First-principles data

According to PBEsol+SOC, VRe2 (Fd-3m) (with the lattice vectors of VMn2) has a density of states within about 0.2 eV of the Fermi level of 1.088 states/eV per atom.

According to DFT (LDA), Mo3WTe8 (Imm2) (-1.6% uniaxial strain along [100]) has a volume of 24.2 Å³/atom.

According to DFT-HSE06, Ag3Cl5 (C2/m) (+3% [010] uniaxial strain) has a theoretical band gap of 0.00 eV.

According to DFT-HSE06, CuAuAgSn2 (P3m1) has a lowest optical phonon at the zone centre (negative if imaginary) of 25.30 cm⁻¹.

At the rev-vdW-DF2 level, La2Te2S (R-3m) (biaxially strained by +3% in the (0001) plane, cell otherwise fixed) shows a theoretical smallest direct gap of 1.276 eV.

According to DFT-HSE06, TiWMoCo (Imm2) has a volume of 14.9 Å³/atom.

At the DFT-r2SCAN level, WCo4NiSi9 (R3m) (-3.6% [1-100] uniaxial strain) shows a density of states within about 0.4 eV of the Fermi level of 0.320 states/eV per atom, an energy relative to the unstrained cell of 13.58 meV/atom and a uniaxial stress, positive in tension of -9.340 GPa.

According to DFT-HSE06, HfMnCoSn (F-43m) has a bulk modulus of 188 GPa.

At the DFT-PBEsol level, GdNi4Ga2Al (R-3m) shows a density of states within about 0.2 eV of the Fermi level of 0.551 states/eV per atom, a spin polarisation near the Fermi level of -5.75 % and a largest spin moment on one atom of 6.997 μB.

At the PET-MAD-S 1.6 (machine-learned potential) level, Y6IrTeSe (P-62c) shows a volume of 26.0 Å³/atom.

According to evGW0@PBEsol, MgCdSeTe (R3m) has a theoretical smallest direct gap of 1.935 eV.

At the PBEsol+D3(BJ) level, AsI2 (P-1) shows a volume of 32.2 Å³/atom.